(101)-oriented alpha-cristobalite SiO$_{2}$ with 4.9 Q3 Si-OH surface sites per nm², band of the symmetric C-H stretch of CH3 bonded to Si (3 modes per cell) at the reacting site after the step O-H* + SiMe3(NMe2) → O-SiMe3* + HNMe2, in-plane cell area of 1.6 nm² by DFT-PBEsol (remark: the product may have lower forms) => average interatomic distance in the bonds that stretch 1.104 Å